r²SCAN predicts that Zr₆NiGa₂ (11-20) (space group No. 189) has an adsorption energy of F by r2SCAN of -2.991 eV.
r²SCAN predicts that the Bᵢ defect in TiAs (titanium arsenide) (space group No. 194) has a binding energy of one added B atom of -2.12 eV, a volume that one added B atom takes up of 0.8 Å³ and a change of the cell's net moment with one B atom added of 0.00 μB.
r²SCAN gives Y₂Mo₃Ge₄ (space group No. 62) a volume of 17.7 Å³/atom.
r²SCAN gives Mg₆ZrS₈ (space group No. 225) an elongation of the equilibrium shape of 1, a flatness of the equilibrium shape of 1, a mean surface energy of the equilibrium shape of 0.509 J/m² and a formation energy of a 5 nm particle of -1.598 eV per atom.